Simulation summary

When a (111) slab of auricupride (Cu₃Au) is calculated with DFT-r2SCAN, the adsorption energy of COOH by r2SCAN is -0.59 eV, the adsorption energy of HCOO by r2SCAN is -1.41 eV and the adsorption energy of COOH less that of HCOO by r2SCAN is 0.821 eV. We ran DFT-r2SCAN on Ag₁₆BiMg₇O₃₂ (I4̄, #82) and found that its volume is 11.7 Å³/atom. We ran the study of adsorption in HSE06+D4 (starting from r2SCAN's structures) on the rock-salt hafnium(III) nitride (100) surface (Fm3̄m, #225) and found that its adsorption energy of H by HSE06+D4 is -0.71 eV. When Mg₂₃Zn₈ReTe₃₂ (P4̄2m, #111) is calculated with r2SCAN+rVV10, the density is 4.34 g/cm³, the energy above competing phases is 74 meV/atom, the cohesive energy is 3.04 eV/atom and the states at Fermi level is 0.00 per eV per atom. We ran DFT-r2SCAN on Cu₄Au₃Al (P4/mmm, #123) and found that its net magnetic moment is 0.00 μB/atom. When Sr₄CoTaO₈ (Cmmm, #65) is calculated with r2SCAN+U, the net magnetic moment is 0.00 μB/atom. When the Ga₂TeSe₂ (110) surface (I4₁md, #109) is calculated with DFT-r2SCAN, the adsorption energy of whole CH4 in r2SCAN is -0.08 eV. We ran RPA on RPBE's orbitals, for r2SCAN+rVV10's lowest face on Na₂TiTeO₆ (R3, #146) and found that its surface energy by the RPA is 0.45 J/m². We ran r2SCAN+rVV10 on FeRh₅Ga₄ (P4/mmm, #123) and found that its formation energy is -0.65 eV/atom. We ran r2SCAN with independent particles and HSE06's gap, where absorption reaches 1 per μm on Hg3In2Se6 (C2) (gap: HSE06, wavelength: 589, thickness: 500) and found that its photon energy at which absorption reaches 1 per μm is 1.09 eV. When BaAuO₂ (C2/m, #12) is calculated with derived from a search for surface states (r2SCAN), the share of the crystal's semilocal gap that the face keeps is 92 %. We ran RPBE on Pt₃PbP (P4/nmm, #129) and found that its adsorption energy of O by RPBE is 0.21 eV and its adsorption energy of C less that of O by RPBE is 2.211 eV. We ran DFT-HSE06 on CaZn₁₅Si₈O₄₀ (P1, #1) and found that its calculated band gap is 4.43 eV. We ran DFT-r2SCAN on G-phase Nb₆Ni₁₆Si₇ and found that its formation energy is -0.62 eV/atom. We ran DFT-r2SCAN on CsMo₂TcS₃ (P2₁/m, #11) and found that its formation energy is -0.89 eV/atom. We ran DFT-r2SCAN on the Zr₄Al₃Ge (001) surface (Pmm2, #25) and found that its surface energy is 1.63 J/m2.